According to rev-vdW-DF2, the reaction TiCl4(g) + 11/2 SiH4(g) → TiSi2(s) + 1/2 SiCl2(g) + 3 SiH3Cl(g) + 13/2 H2(g) (remark: this method missed its lab check, putting depositions too far uphill) has a reaction energy without zero-point or thermal corrections of 0.35 eV, a ΔG at 200 °C with each gas at 1 bar of -1.67 eV, a ΔG at 300 °C with each gas at 1 bar of -2.05 eV and a ΔG at 400 °C with each gas at 1 bar of -2.45 eV.
At the HSE06 on r2SCAN geometries level, an O atom (bonded to 1 Ga and 2 Zn; 3.78 Å from the defect) at an O vacancy with one H 2.8 Å away (charge -1; as H on metal; the missing O was bonded to 3 Ga; the metals nearest to the vacant site are Ga at 1.5 Å, Ga at 1.6 Å, Ga at 2.3 Å, Ga at 2.9 Å and Ga at 3.1 Å) in amorphous gallium zinc oxide with an atomic Ga:Zn ratio of 5:1 (remark: such values missed their lab check; a learned potential made the glass; metals trap two of the electrons) shows a NQCC C_Q for ¹⁷O of 5.18 MHz.
According to DLPNO-CCSD(T)/CBS//B3LYP-D4 plus ωB97M-V/SMD solvation with no outer waters, the aqueous complexation reaction Hg(NO3)(H2O)5⁺ + NO3⁻ = Hg(NO3)2(H2O)4⁰ + H2O (ligand, in any protonation state: nitrate) (remark: the same calculation in ωB97M-V/SMD missed its lab check; the method's mean absolute error on like measurements is 9.5 log units) has a decadic logarithm of the complexation constant at 25 °C of 1.7.
According to HSE06, an Au-for-Si substitution in 4H-SiC (4H polytype, charge -1, spin 1, on the hexagonal site of Si, about Cs symmetry, nucleus: C with 4 Si at 1.87 to 1.89 Å, 4.78 Å from the atom with the most spin, mean of 4 alike) (remark: the ground state is unsure) has a smallest-magnitude principal value of the ¹³C hyperfine tensor of 5.16 MHz, a principal ¹³C hyperfine coupling constant of intermediate magnitude of 5.29 MHz, a principal ¹³C hyperfine coupling constant of largest magnitude of 11.9 MHz and a core-polarization correction to the ¹³C Fermi-contact hyperfine coupling of -2.30 MHz.
According to ωB97M-V//ωB97X-D3(BJ), the gas-phase dissociation CrO2(OH)(OtBu)⁻ → CrO2(OH) + OtBu⁻ (remark: not checked against measurements; the double hybrid and the other functionals disagree) has a 0 K dissociation energy of 4.06 eV.
According to rev-vdW-DF2, Sc(Me-amd)3 adsorbed on Sc/Si-terminated ScSi(010) (axes c < a < b) (Me-amd: N,N'-dimethylacetamidinate) has a nearest-neighbour Sc_ads–Si_surf distance of 2.82 Å, a shortest Sc_ads–Sc_surf distance of 3.35 Å, a nearest-neighbour N_ads–Sc_surf distance of 2.29 Å, a longest scandium-nitrogen bond length in the adsorbate of 2.37 Å, a longest carbon-nitrogen bond length in the adsorbate of 1.47 Å and a longest scandium-carbon bond length in the adsorbate of 2.70 Å.
At the r2SCAN + T-matrix and Boltzmann transport level, Mn in an interstitial position in α-Al2O3 (q = +3, S = 2/2, n_def = 1×10²⁰ cm⁻³, without phonon–carrier scattering, orientational average) (remark: this method missed its lab check on dopants that give free carriers; the defect's scattering is probably a little low; leaves out scattering by the defect's spin or reorientation) shows a LTC at 300 K with a 20 nm boundary MFP of 9.99 W/mK, a LTC at 300 K with a 100 nm boundary MFP of 15.7 W/mK and a LTC at 300 K with a 1000 nm boundary MFP of 23.3 W/mK.
According to harmonic transition-state theory on rev-vdW-DF2, the CHCHCHCCH + O → CHCCHCHC + OH reaction with all species adsorbed on Cu(111) (remark: this method missed its lab check on barriers) has a log₁₀(k_1/s⁻¹), forward step, per site with θ = 1 for each adsorbed reactant, T = 200 °C of 3.9, a log₁₀(k_1/s⁻¹), forward step, per site with θ = 1 for each adsorbed reactant, T = 300 °C of 5.5, a log₁₀(k_1/s⁻¹), forward step, per site with θ = 1 for each adsorbed reactant, T = 400 °C of 6.6 and a base-10 logarithm of the per-site reverse rate constant in s⁻¹ at 300 °C and unit coverages of 4.5.
At the r2SCAN+rVV10 level, polar orthorhombic (Pca21) HfO2 with Ti on 12.5% of the cation sites (in-plane lattice fixed to the polar phase's (001) plane at +2% biaxial strain, most stable orientation of this phase, one Hf28Ti4O64 special quasirandom structure) (remark: not checked against measurements) shows a calculated E_gap (counting any defect levels) of 3.36 eV.
At the r2SCAN with a full core hole level, an O atom (neighbours Ga at 1.91 Å (which has 4 O), Ga at 1.97 Å (5 O), In at 2.23 Å (5 O), In at 2.26 Å (5 O); 2.9 Å from the defect) at an O vacancy (charge +2; the missing O was bonded to 2 In and 1 Ga; nearest metals Ga at 1.8 Å, In at 2.5 Å, In at 2.6 Å, In at 2.9 Å and In at 3.4 Å) in amorphous indium gallium oxide with an atomic In:Ga ratio of 2:1 (1 eV broadening, energies calibrated against the measured ZnO peak) (remark: such values missed their lab check; a learned potential made the glass; includes a lasting rearrangement of the glass) shows an O K-edge absorption onset at a cross section of 0.25 Mb of 532.24 eV, an O K-edge XAS centroid (528–548 eV) of 538.88 eV, an energy of the 1st of 4 peaks in the oxygen K-edge X-ray absorption spectrum of 534.6 eV, an energy of the 2nd of 4 peaks in the O K-edge XANES of 538.8 eV, a hν at O K-edge XAS peak 3 of 4 of 541.1 eV and an energy position of peak 4 of 4 in the O K-edge X-ray absorption near-edge structure of 543.8 eV.
According to r2SCAN+rVV10 on rev-vdW-DF2 geometries, an ordered monolayer of the phosphonic acid C4H11O3P (R-PO(OH)2 → RPO3H* + ½ H2, R = butyl) on bare Ru(10-10) surface (grafting density 4.36 molecules/nm², 1 per simulation cell) (remark: not checked against measurements) has an average reaction energy per adsorbate (uncoated surface and gas as reference, negative = favourable) of -2.85 eV and a work function of the bare surface of 4.84 eV.
At the PBEsol level, the band of the antisymmetric C-H stretch of CH3 bonded to Al (8 modes per cell) at the reacting site after the step O-SiMe3* + Al2Me6 → O-Al2Me5* + SiMe4 (earlier: SiMe3(NMe2) binds at O-H and loses NMe2 as HNMe2) on Q³ α-cristobalite SiO2(101) surface (4.9 SiOH nm⁻²) (computational cell 1.6 nm² in area) (remark: not checked against measurements; the product may have lower forms) shows an I_IR per cell (E ⊥ surface) of 19 km/mol.
At the r2SCAN+rVV10 on rescaled r2SCAN geometries level, one Cl atom captured by the Si monovacancy in MoSi2 [#139] (remark: not checked against measurements) shows a log₁₀ c_v for 50% Cl trapping at 100 °C (c_v in vacancies per host atom) of -95.8, a log₁₀ c_v for 50% Cl trapping at 400 °C (c_v in vacancies per host atom) of -53.0 and a log₁₀ c_v for 50% Cl trapping at 800 °C (c_v in vacancies per host atom) of -33.1.
According to r²SCAN, the metal atom (of those within 4 Å) whose 1s level changes most at interstitial H (charge +1) in amorphous indium zinc oxide with an atomic In:Zn ratio of 1:3 (remark: such values missed their lab check, which had only other elements; a learned potential made the glass; some sites include a lasting rearrangement of the glass) has an absolute value of C_Q(¹¹⁵In), averaged over 6 In-occupied sites of 203 MHz, a ¹¹⁵In C_Q magnitude (min. of 6 In sites) of 33 MHz, a ¹¹⁵In C_Q magnitude (max. of 6 In sites) of 293 MHz, a spread (1 s.d.) in the absolute value of the nuclear quadrupole coupling constant C_Q of ¹¹⁵In among 6 sites where the atom is indium of 92 MHz, a mean magnitude of the ¹¹⁵In quadrupolar coupling constant C_Q over the 3 sites coordinated by 5 O of 229 MHz and a mean magnitude of the ¹¹⁵In quadrupolar coupling constant C_Q over the 3 sites coordinated by 6 O of 177 MHz.
At the LDA on r2SCAN+rVV10 geometries level, a free-standing HfO2 slab (parent phase: polar orthorhombic Pca21, orientation: (111), cation layers: 6) (polar axis c, with 1 × (OH⁻ added on the positive face and H⁺ added on the negative face), doped with 1 Si for Hf per 45 Å² cell, dopants in the outermost cation layer at the polarization's negative face) (remark: the same calculation in r2SCAN+rVV10 missed its lab check; includes a lasting rearrangement of the host) shows an E_seg (vs. middle of the slab, negative = favorable) of -1.327 eV per Si.
At the RPBE//r2SCAN+rVV10 level, the etch step (*O)Si(OH)3 + H2O(g) → *OH + Si(OH)4(g) (H2O breaking the last Si-O back bond; once the site has reacted with 2 H2O) on amorphous Si2N2O surface with 1.7 NH2/nm², 3.4 OH/nm² and 3.4 NH/nm² (reacting Si initially has O nearest neighbors at 1.62, 1.63, 1.63 and 1.68 Å and loses its bond to the one at 1.68 Å, 1.18 nm² cell) (remark: r2SCAN+rVV10 missed its lab check on barriers; a higher saddle may lie on the way; its edge-sharing tetrahedra may be unusually reactive; one patch of a glass that a learned potential made; one site of one small amorphous model; the surface is metastable, as it has a lower form) shows an activation energy from the adsorbed state of 1.29 eV and an E_TS (relative to separated reactants) of 1.18 eV.